- L12 scandium trialuminide, (001)-oriented single crystal, current in the (001) plane at 90° to [100], completely diffuse boundary scattering at the surfaces: r2SCAN + a Boltzmann size-effect model (remark: not checked against measurements; its bulk resistivity comes from a calculation that missed its lab check) resistivity at 295 K for a film thickness of 5 nm 18.4 μΩ-cm, resistivity at 295 K for a film thickness of 10 nm 12.9 μΩ-cm, resistivity at 295 K for a film thickness of 20 nm 9.65 μΩ-cm
- loss of one H atom from adsorbed Rh(CH2CHCH2)3 to the Rh(111) surface, leaving Rh(CH2CHCH2)2(CH2CHCH)* and H*, at a hydrogen precoverage of 12.7 atoms per nm², slab cell with a surface area of 1.57 nm²: harmonic transition-state theory on r2SCAN+rVV10//rev-vdW-DF2 (remark: the same calculation in rev-vdW-DF2 missed its lab check on clean surfaces' barriers; the slab's lower magnetic state isn't used; may be too fast, as any rise to the separated fragments isn't counted) log₁₀ of the forward rate constant k_f (s⁻¹) at 200 °C 7.3, log₁₀ of the forward rate constant k_f (s⁻¹) at 300 °C 8.2, log₁₀ of the forward rate constant k_f (s⁻¹) at 400 °C 8.9
- one Cu atom adsorbed on the Ti(0001) slab with an applied equibiaxial tensile strain of 3%: transition-state theory on RPBE with PBEsol's prefactor (remark: not checked against measurements; only a scale, as the barrier is under 3 kT) hopping rate per path in the easiest direction at 25 °C 5.5e+11 s⁻¹, hopping rate per path in the easiest direction at 100 °C 7.3e+11 s⁻¹, hopping rate per path in the easiest direction at 250 °C 9.9e+11 s⁻¹, hopping rate per path in the easiest direction at 400 °C 1.2e+12 s⁻¹
- gaseous C2F5, name: pentafluoroethyl radical: PBE0-D3(BJ)//ωB97X-D3(BJ) ionization energy (adiabatic) 9.30 eV